Computed values

formula  case  theory  remark  result
near-interface Sb_Si in SiO₂/4H-SiC (polar faces)  1.3 Å into the 4H-SiC from interface 2, the C face, (000-1), of 4H-SiC against SiO2, at a site bonded to 4 C, Fermi level at the VBM of 4H-SiC, against rhombohedral Sb and Si  HISS  one site in one model; includes a wider rearrangement of the stack; not converged with the cell's size; not checked against measurements  formation energy of the -1 charge state 7.02 eV
CH3N(CH3)CHC(CH2)O adsorbed on Ni/Si-terminated NiSi(010) (axes b < a < c)  -  RPBE//rev-vdW-DF2  the same calculation in rev-vdW-DF2 missed its lab check  ΔE_form (ref. CH₄(g), H₂O(g), NH₃(g), H₂(g)) 5.98 eV
an N vacancy near the interface of Si3N4 on the polar faces of Al0.25Ga0.75N  5.0 Å into the amorphous Si3N4 from interface 1, the metal face, (0001), of Al0.25Ga0.75N against Si3N4, at a site bonded to 3 Si, Fermi level at the VBM of Al0.25Ga0.75N, against N2 molecules  r²SCAN  one site in one model; includes a wider rearrangement of the stack; the carrier is trapped on other atoms nearby; not checked against measurements  formation energy of the +2 charge state -2.76 eV
SiH₃ adsorbed on the CH₃-precovered Si-terminated TaSi₂(101̄2) surface (7.9 CH₃/nm²)  supercell area of 1.53 nm²  rev-vdW-DF2  this method missed its lab check on clean surfaces; the surface itself rearranges; the layer has a lower arrangement that the search missed  energy of formation from SiH₄(g) and H₂(g) -0.54 eV; change in adsorption energy relative to the clean surface (positive = weaker binding) 0.34 eV
CHCHCHCHCHCO(ads) on Rh(100)  -  RPBE//rev-vdW-DF2  the same calculation in rev-vdW-DF2 missed its lab check  formation energy (gas-phase references: CH₄, H₂O, H₂) 7.52 eV
atomic H adsorbed on Al-terminated γ-TiAl(110) precovered with 10.2 CH3 per nm²  supercell area of 1.37 nm²  r2SCAN+rVV10//rev-vdW-DF2  the same calculation in rev-vdW-DF2 missed its lab check on clean surfaces; the surface itself rearranges; the layer rearranges into a lower form than its reference; may include a further rebuilding of the surface; the slab's lower magnetic state isn't used  formation energy referenced to gas-phase H₂ -0.88 eV; change in adsorption energy relative to the clean surface (positive = weaker binding) -0.25 eV
CCHCHC(O)CCHCHC(ads) on Pt(111)  -  optB88-vdW//rev-vdW-DF2  the same calculation in rev-vdW-DF2 missed its lab check  formation energy (gas-phase references: CH₄, H₂O, H₂) 9.84 eV
an O vacancy holding one H in amorphous Sn-Zn oxide (Sn:Zn = 1:1)  mean over sites, Fermi level at the conduction band minimum, against ½O2 and ½H2  HSE06 (relaxed in HSE06)  a learned potential made the glass; not checked against measurements  energy required to form the defect in charge state +1 3.01 eV
adsorbed ZrHBr₃ on the Al-terminated ZrAl₃(110) slab in the D0₂₃ structure  -  optB88-vdW//rev-vdW-DF2  the same calculation in rev-vdW-DF2 missed its lab check  reaction energy of formation from solid zirconium, gaseous HBr and gaseous H₂ -6.82 eV
oxygen interstitial close to the amorphous Al₂O₃/amorphous InGa₃Zn₂O₈ interface  5.8 Å into the amorphous InGa3Zn2O8 from interface 1, bonded to 1 O at charge +2, bonded to 1 Ga + 2 In + 1 Zn at charge -2, Fermi level at the VBM of amorphous InGa3Zn2O8, against O2 molecules  r²SCAN  one site in one model; the defect moves or rebonds away from this site; its depth differs with its charge; not checked against measurements  formation energy of the -1 charge state 1.71 eV; formation energy of the -2 charge state 2.02 eV
atomic H adsorbed on Al/Rh-terminated RhAl(110) precovered with 7.9 P per nm²  1.01 nm² cell  RPBE//rev-vdW-DF2  the same calculation in rev-vdW-DF2 missed its lab check on clean surfaces; the surface itself rearranges; the layer rearranges into a lower form than its reference; the search may have missed a lower arrangement of the layer  formation energy referenced to gas-phase H₂ 0.08 eV; change in adsorption energy relative to the clean surface (positive = weaker binding) 0.45 eV
interstitial Ga near a-SiO₂ on a-InGaZnO₄, model 2  0.5 Å into the amorphous InGaZnO4 from interface 2, bonded to 5 O at charge +3, bonded to 1 In + 3 O at charge +1, Fermi level at the VBM of amorphous InGaZnO4, against α-Ga  HISS  one site in one model; includes a wider rearrangement of the stack; the defect moves or rebonds away from this site; not converged with the cell's size; a hybrid's energy for a metal is a doubtful reference; not checked against measurements  formation energy of the +2 charge state -5.48 eV
SiH₂I adsorbed on silicon-terminated RhSi(011) with the MnP structure (lattice axes b < a < c) and a precoverage of 8.2 I per nm²  supercell area of 1.58 nm²  rev-vdW-DF2  this method missed its lab check on clean surfaces; the layer rearranges into a higher form than its reference, and a lower one may exist; an adsorbed state may be short-lived  formation energy (gas-phase references: SiH₄, HI, H₂) -0.17 eV; change in adsorption energy relative to the clean surface (positive = weaker binding) 2.15 eV
SiI adsorbed on Si-terminated NiSi₂(111) with 15.6 × 10¹⁴ atoms/cm² of predeposited Si  supercell area of 1.15 nm²  r2SCAN+rVV10//rev-vdW-DF2  the same calculation in rev-vdW-DF2 missed its lab check on clean surfaces; the surface itself rearranges  formation energy (gas-phase references: SiH₄, HI, H₂) -0.41 eV; change in adsorption energy relative to the clean surface (positive = weaker binding) 0.63 eV
cyclo[CCHCHCHCH] adsorbed on Al/Ir-terminated IrAl(110) precovered with 4.9 AlCl per nm²  supercell area of 1.02 nm²  rev-vdW-DF2  this method missed its lab check on clean surfaces; the layer rearranges into a higher form than its reference, and a lower one may exist  energy of formation from CH₄(g) and H₂(g) 6.21 eV; change in adsorption energy relative to the clean surface (positive = weaker binding) 0.49 eV
CH2CHC adsorbed on Si-terminated Mo5Si3(110)  -  r2SCAN+rVV10//rev-vdW-DF2  the same calculation in rev-vdW-DF2 missed its lab check  energy of formation from CH₄(g) and H₂(g) 3.26 eV